{"compound": "atomic H adsorbed on Ru(0001) precovered with 1.3 cymene per nm²", "system": "1.59 nm² cell, cymene: p-cymene", "method": "RPBE//rev-vdW-DF2", "remark": "the same calculation in rev-vdW-DF2 missed its lab check on clean surfaces; the clean surface's cell may differ in width", "adsorption energy penalty vs. the clean surface (positive = weaker binding) [eV]": 0.00}
{"compound": "Mo(CH2CHCH2)Cp(CO)2 adsorbed on Mo(110) precovered with 4.6 H per nm²", "system": "simulation cell of 1.75 nm² in the surface plane", "method": "r2SCAN+rVV10//rev-vdW-DF2", "remark": "the same calculation in rev-vdW-DF2 missed its lab check on clean surfaces; a bond is so stretched that an adsorbate may be little more than its pieces; an adsorbed state may be short-lived; it may split as it lands", "adsorption energy penalty vs. the clean surface (positive = weaker binding) [eV]": 0.00}
{"compound": "SiH4 adsorbed on Ni/Si-terminated NiSi(111) precovered with 0.6 iPr-dad per nm²", "system": "1.54 nm² cell, iPr-dad: 1,4-diisopropyl-1,4-diazabutadiene", "method": "RPBE//rev-vdW-DF2", "remark": "the same calculation in rev-vdW-DF2 missed its lab check on clean surfaces; the clean surface's cell may differ in width", "adsorption energy penalty vs. the clean surface (positive = weaker binding) [eV]": 0.00}
{"compound": "atomic H coadsorbed with acetylacetonate on Rh(111) (acac preadsorbed at 1.9 per nm²)", "system": "1.57 nm² cell, acac: acetylacetonate", "method": "rev-vdW-DF2", "remark": "this method missed its lab check on clean surfaces; the clean surface's cell may differ in width", "adsorption energy penalty vs. the clean surface (positive = weaker binding) [eV]": 0.10}
{"compound": "CH2CH adsorbed on Ir(111) with an C precoverage of 3.9 nm⁻²", "system": "simulation cell of 1.03 nm² in the surface plane", "method": "r2SCAN+rVV10//rev-vdW-DF2", "remark": "the same calculation in rev-vdW-DF2 missed its lab check on clean surfaces; an adsorbed state may be short-lived; the search may have missed a lower arrangement of the layer", "adsorption energy penalty vs. the clean surface (positive = weaker binding) [eV]": 0.37}
{"compound": "Ni(dmap)2 adsorbed on Ni-terminated δ-Ni2Si(100) (axes b < a < c) precovered with 5.1 I per nm²", "system": "1.57 nm² cell, dmap: 1-dimethylamino-2-propoxide", "method": "RPBE//rev-vdW-DF2", "remark": "the same calculation in rev-vdW-DF2 missed its lab check on clean surfaces; it binds differently on the clean surface", "adsorption energy penalty vs. the clean surface (positive = weaker binding) [eV]": 0.40}
{"compound": "AlI3 on the Al-precovered (12.8 atoms nm⁻²), Al/Ni-terminated NiAl(110) surface", "system": "simulation cell of 0.94 nm² in the surface plane", "method": "optB88-vdW//rev-vdW-DF2", "remark": "the same calculation in rev-vdW-DF2 missed its lab check on clean surfaces; it may split as it lands", "adsorption energy penalty vs. the clean surface (positive = weaker binding) [eV]": 0.09}
{"compound": "CO(ads) on Si-terminated t-MoSi2(112) (Cl precoverage = 2.4 nm⁻²)", "system": "simulation cell of 1.65 nm² in the surface plane", "method": "rev-vdW-DF2", "remark": "this method missed its lab check on clean surfaces; the clean surface's cell may differ in width", "adsorption energy penalty vs. the clean surface (positive = weaker binding) [eV]": -0.28}
{"compound": "Al(CH3)3 on Al-terminated RuAl(100) with a preadsorbed CH3 density of 6.5 × 10¹⁴ cm⁻²", "system": "simulation cell of 1.07 nm² in the surface plane", "method": "optB88-vdW//rev-vdW-DF2", "remark": "the same calculation in rev-vdW-DF2 missed its lab check on clean surfaces; it binds differently on the clean surface", "adsorption energy penalty vs. the clean surface (positive = weaker binding) [eV]": 0.88}
{"compound": "Si2H6 adsorbed on Si-terminated C54-TiSi2(111) precovered with 10.3 Cl per nm²", "system": "1.36 nm² cell", "method": "r2SCAN+rVV10//rev-vdW-DF2", "remark": "the same calculation in rev-vdW-DF2 missed its lab check on clean surfaces; the surface itself rearranges; the layer rearranges into a lower form than its reference; an adsorbed state may be short-lived; it may split as it lands; the layer has a lower arrangement that the search missed; may include a further rebuilding of the surface; it binds differently on the clean surface", "adsorption energy penalty vs. the clean surface (positive = weaker binding) [eV]": 0.32}
{"compound": "Al(CH3)3 on Al-terminated θ-CuAl2(001) with 8.2 preadsorbed Cl atoms per nm²", "system": "simulation cell of 1.46 nm² in the surface plane", "method": "r2SCAN+rVV10//rev-vdW-DF2", "remark": "the same calculation in rev-vdW-DF2 missed its lab check on clean surfaces; the surface itself rearranges; it binds differently on the clean surface", "adsorption energy penalty vs. the clean surface (positive = weaker binding) [eV]": 0.44}
{"compound": "SiHI2 adsorbed on Si-terminated CoSi2(111) precovered with 4.0 (Cp) per nm²", "system": "simulation cell of 1.49 nm² in the surface plane", "method": "rev-vdW-DF2", "remark": "this method missed its lab check on clean surfaces; the layer rearranges into a higher form than its reference, and a lower one may exist; an adsorbed state may be short-lived; the clean surface's cell may differ in width", "adsorption energy penalty vs. the clean surface (positive = weaker binding) [eV]": 1.56}